DFT results

InGaTe3 (space group Cmc21), +4.5% uniaxial strain along [100] | r2SCAN+rVV10 | calculated smallest direct gap 0.719 eV
Sc₃Si (space group P6₃/mmc, hexagonal) | PBEsol+SOC | density of states within about 0.2 eV of the Fermi level 1.534 states/eV per atom
SrPb₂Bi (space group P4/mmm, tetragonal), -0.8% isotropic strain within the (110) plane | DFT-r2SCAN | density of states within about 0.2 eV of the Fermi level 0.569 states/eV per atom | mean Fermi velocity 6.297 10⁵ m/s | energy relative to the unstrained cell 0.996 meV/atom | mean in-plane stress, positive in tension -0.592 GPa
L12 Ni₃Sn (space group Pm3̄m, cubic) | PBEsol+DMFT | largest lasting moment of a d shell in the paramagnet 0.088 μB | largest instantaneous moment of a d shell 0.985 μB | mass enhancement of the quasiparticles 1.605
TiCr3N4 (space group Pm-3m) | DFT-PBEsol (remark: not the ground state) | Poisson's ratio (Hill average) 0.256 | longitudinal speed of sound in a polycrystal 8.813 km/s | transverse speed of sound in a polycrystal 5.051 km/s | elastic Debye temperature 811.2 K
Sc₂N (space group I4₁/amd, tetragonal) | DFT-PBEsol (remark: without LO-TO splitting) | highest zone-center phonon 481 cm⁻¹
Ba₂LaTaO₆ (space group R3̄, rhombohedral), uniaxial strain ε = +1.6% along [11̄00] | MACE-MPA-0 (machine-learned potential) (remark: without LO-TO splitting) | highest zone-center phonon 733 cm⁻¹
NaAu₃TiS₄ (space group P4̄3m, cubic) | DFT-r2SCAN | density 6.237 g/cm³ | mean distance to the nearest neighbour 2.441 Å | lattice constant a 5.947 Å | mean distance from the Au site to its 4 nearest neighbours 2.504 Å
Ru₂PtNi (space group P4mm, tetragonal) | MACE-MPA-0 (machine-learned potential) | volume 13.7 Å³ per atom
BaAg₂SiS₂Te₂ (space group C2, monoclinic) | DFT-HSE06 | shortest distance from Si to its first shell of neighbours 2.113 Å | longest distance from Si to its first shell of neighbours 2.113 Å
rock-salt YN, +2.4% [001]/[110] shear strain | DFT-HSE06 | lowest optical phonon at the zone centre (negative if imaginary) 199.2 cm⁻¹
GeSi₅ (space group C2/m, monoclinic), using the SnSi₅ cell parameters | DFT-r2SCAN | mean distance to the nearest neighbour 2.425 Å | mean distance from the Ge site to its 4 nearest neighbours 2.465 Å
Hf₂TiVN₂ (space group Pm, monoclinic) | DFT-r2SCAN | electron-phonon coupling constant λ 0.345 | electrons' mean free path at 300 K 4.506 nm
TiNbSi4C6 (space group Pmm2) | TPSS (remark: doubtful: it includes the strain energy of another functional's geometry) | formation energy -0.18 eV per atom
Na₂LiTaSSe₃ (space group Cm, monoclinic) | SCAN (remark: doubtful: it includes the strain energy of another functional's geometry) | formation energy -1.16 eV per atom
Sc2Pd4ZnGa (space group P4/mmm) | WC | calculated band gap 0.00 eV